compound, symmetry, case, theory, result
K2ZrTaO6, Fm-3m, ε_biax = +1.5% in the (001) plane, DFT-LDA, mean density of states in a window of roughly ±0.2 eV centred on EF 0.514 states/eV per atom; energy relative to the unstrained structure 7.913 meV per atom; mean in-plane normal stress in the tension-positive convention 6.112 GPa
CrTi3C2N2, P-6m2, in the CrMo3C2N2 lattice, GGA-PBEsol, mean density of states in a window of roughly ±0.2 eV centred on EF 0.738 states/eV per atom
Zr3Pd2PtIn3, P-62m, -, DFT-LDA, mean density of states in a window of roughly ±0.2 eV centred on EF 0.460 states/eV per atom
RaSrCaFeO6, F-43m, -, OFR2, mean density of states in a window of roughly ±0.2 eV centred on EF 0.410 states/eV per atom; spin polarisation of the electronic states near the Fermi level -99.37 %; highest spin magnetic moment among all atomic sites 2.239 Bohr magnetons